Calculated properties

According to DFT-HSE06, Rb₂PdI₆ (I4/mmm) has a calculated smallest valence-to-conduction band separation at the same k-point of 1.18 eV.